Q: What does RPBE//r2SCAN+rVV10 give for the reaction H* + H* → H2(g) (recombinative desorption) at two bonded surface atoms (Ga-H and As-H) on otherwise clean (110) surface of GaAs subjected to +1.5% strain in the surface plane (1.39 nm² cell) (remark: not checked against measurements)?
A: The ΔE to the non-interacting products (reaction energy) is -0.15 eV, the energy of reaction to the adsorbed products (desorption not included) is -0.08 eV and the product desorption energy is -0.07 eV.